According to PBEsol, H_P in zinc-blende BP (q = +2, H displaced from the lattice site after relaxation) (remark: from a small supercell, whose images affect the defect strongly) has a closest H···B contact distance among B atoms adjacent to H or to its site before relaxation of 1.27 angstrom, a H–B stretching force constant for the nearest B among the neighbors of H and of its initial site of 12.6 eV/Å², a hydrogen–boron separation (2nd–4th closest B atoms neighbouring H or its initial position) of 2.59 angstrom and a H–B stretching force constant for the 2nd to 4th nearest B among the neighbors of H and of its initial site of -0.6 eV/Å².